Calculated properties

| compound | space group | functional | lowest zone-center optical phonon frequency (negative if imaginary) [1/cm] |
|---|---|---|---|
| MgPbSn2Te4 | P2/m | PET-OMAD-S (machine-learned potential) | 29.75 |